{"compound": "a free-standing (001) film of 6 cation layers cut from polar orthorhombic (Pca21) HfO2", "system": "polar axis c, 1×2 cell, with 2 × (OH⁻ added on the positive face and H⁺ added on the negative face), doped with 1 Mg for Hf and 1 O vacancy per 52 Å² cell, dopants in the outermost cation layer at the polarization's positive face", "method": "r2SCAN+rVV10", "remark": "not checked against measurements", "solution energy (taking up rock-salt MgO and giving off monoclinic HfO2) [eV per Mg]": 0.354}
{"compound": "8-cation-layer α-Al2O3(10-10) slab (corundum, R-3c) in vacuum", "system": "indexed on a 4.8 × 4.8 × 13.0 Å cell, 2×1 cell, bare, doped with 2 Mg for Al and 1 O vacancy per 123 Å² cell, dopants in the outermost cation layer", "method": "LDA on r2SCAN+rVV10 geometries", "remark": "not checked against measurements", "solution energy (taking up rock-salt MgO and giving off corundum) [eV per Mg]": -0.102, "change on doping in the vacuum-level step (face near the dopants minus far face) [eV]": -0.76}